Computed values

r2SCAN+U gives Cu2Mg3As4O16 (space group P1) a density of 4.07 g/cm³ and an energy above competing phases of 117 meV/atom.

DFT (r2SCAN) gives the (10-17) surface of Hf4N3 (space group R3m) a surface energy of 1.87 J/m².

r2SCAN+rVV10 predicts that the (10-11) Ga4CdSb4Se surface (space group R3m) has a surface energy of 0.76 J/m².

DFT (r2SCAN) predicts that V3K3O8 (space group P-3m1) has a volume of 14.4 Å³ per atom.

Boltzmann equation in the hybrid HSE06 gives CdHg3Te4 (space group P-43m) (temperature: 300) (remark: k-mesh untested) a mean lattice thermal conductivity at 300 K by the Boltzmann equation in HSE06 of 1.10 W/(m K), a lattice thermal conductivity in its worst direction at 300 K by the Boltzmann equation in HSE06 of 1.10 W/(m K) and a ratio of the best direction's lattice thermal conductivity to the worst's at 300 K by the Boltzmann equation in HSE06 of 1.00.

r2SCAN with independent particles and HSE06's gap, at long wavelengths predicts that In2Se5 (space group C2/m) has a long-wave birefringence by independent particles of 0.812 and a long-wave refractive index by independent particles of 3.22.

r2SCANh predicts that alpha-BeSO4 (remark: without LO-TO splitting) has a highest zone-center phonon frequency of 1158 cm⁻¹.

Eliashberg theory (on r2SCAN's linear response, with PBEsol's spin-orbit correction) predicts that ScZr2Bi (space group Cmcm) has a product of λ and the phonons' mean square energy in r2SCAN, with any correction for spin-orbit coupling of 136 meV² and a logarithmic mean energy of the phonons that couple in r2SCAN, with any correction for spin-orbit coupling of 14.3 meV.

Boltzmann equation in the hybrid HSE06 gives BaCr2O4 (space group Pmmn) a share of the lattice thermal conductivity that is tunnelling between modes at 300 K by the Boltzmann equation in HSE06 of 2.77 % and a mean width of the phonons, as a share of their frequency, at 300 K by the Boltzmann equation in HSE06 of 0.79 %.

r2SCAN+DMFT at 600 K with a fixed double counting, paramagnetic, from the conductivity under 0.5 eV gives Fe3Zr2Si (space group P63/mmc) a plasma energy of the conductivity under 0.5 eV by DMFT of 4.15 eV.

r2SCAN+rVV10 predicts that TaY6O12 (space group R-3) has a volume of 13.4 Å³ per atom.

DFT (r2SCAN) predicts that the (10-11) Pt7Na3B2 surface (space group R-3m) has a surface energy of 1.29 J/m².